DFT results

Formula & Case & Theory & Remark & Activation free energy at 25 °C (largest rise from the reactants or any earlier minimum) [kJ mol⁻¹] \\
\hline
aqueous cleavage of the Si-Ge bond of SiH-Ge at a corner of a ten-atom cage cut from silicon and capped with H, as on a (111) face, with Si elsewhere (a cluster model of SiGe) by HF & extra explicit waters: 3, etchant: 1 M, mechanism: direct (no adduct), path: alternative to the lowest found & r2SCAN-D4/SMD//B3LYP-D4 & this method missed its lab check; ωB97M-V's barriers for Ge and SiGe are far above those from measured etch rates & 109.4 \\